Simulation summary

We ran r²SCAN+rVV10 on silver(100) [Fm-3m] deposited on Rb2PtC2(10-10) [P-3m1] (remark: this method failed a lab check: work of separation) and found that its ideal work of separation is 0.385 J m-2.
We ran r²SCAN+rVV10 on TaNi3(100) [Pmmn] deposited on AlWO4(20-1) [C2/m] (remark: this method failed a lab check: work of separation) and found that its ideal work of separation is 1.61 J m-2.
When iridium triarsenide (110) [Im-3] deposited on calcium metaborate (001) [Pbcn] is calculated with r²SCAN+rVV10, the ideal work of separation is 0.545 J m-2, the shortest interfacial contact distance is 2.09 Å and the interface dipole potential is 1.11 eV.
We ran r²SCAN+rVV10 on copper(100) [Fm-3m] deposited on zinc tin phosphide (100) [I-42d] (remark: this method failed a lab check: work of separation) and found that its ideal work of separation is 1.85 J m-2.